InSeS (space group P21/c) was studied in r2SCAN and r2SCAN+rVV10, where its static k value equals 12.1.
ZnFeSi2O6 (space group No. 15) was studied in r2SCAN+U and HSE06, where its static k value equals 7.2.
Ba3Si6O9N4 (space group No. 143) was studied in r²SCAN, where its static k value equals 8.8.
Within r2SCAN and r2SCAN+rVV10, Ca3TeS2 (space group No. 164) is found to have a static k value of 11.2.
Within r2SCAN+rVV10 and HSE06, Ag(O2)2F (space group C2/m) is found to have a static k value of 4.0.
Ag2NiVS4 (space group No. 111) was studied in r2SCAN+U and HSE06, where its static k value equals 6.2.
Mo3Te2Se4 (space group No. 156) was studied in r2SCAN and r2SCAN+rVV10, where its static k value equals 14.1.
Within r²SCAN, HfTi2Pd4Sb4 (space group No. 121) is found to have a static k value of 22.9.